DFT results

* NaSrLaF6 in P3, No. 143: r2SCAN net magnetization 0.0 Bohr magnetons per atom
* Ti4Ni4Si7 in I4/mmm, No. 139: r2SCAN net magnetization 0.0 Bohr magnetons per atom
* SnMoO2 in C2/m, No. 12: r2SCANh net magnetization 0.0 Bohr magnetons per atom
* Ag3AsS4 in Pmn2_1, No. 31: r2SCAN net magnetization 0.0 Bohr magnetons per atom
* Zr2GeAs3 in P-4m2, No. 115: vdW-DF-cx net magnetization 0.0 Bohr magnetons per atom
* CsCl-type InTe: r2SCAN+rVV10 net magnetization 0.0 Bohr magnetons per atom
* Cd2BeTe3 in Cmc2_1, No. 36: HSE06 net magnetization 0.0 Bohr magnetons per atom
* Ga4SnO8 in C2/m, No. 12: r2SCAN+rVV10 net magnetization 0.0 Bohr magnetons per atom
* Tl3Mn2F7 in I4/mmm, No. 139: r2SCAN net magnetization 0.0 Bohr magnetons per atom
* La4IrHg in F-43m, No. 216: r2SCAN net magnetization 0.0 Bohr magnetons per atom
* Sb3O3S in R-3, No. 148: r2SCAN net magnetization 0.0 Bohr magnetons per atom
* Sb2Se2S in R-3m, No. 166: rev-vdW-DF2 net magnetization 0.0 Bohr magnetons per atom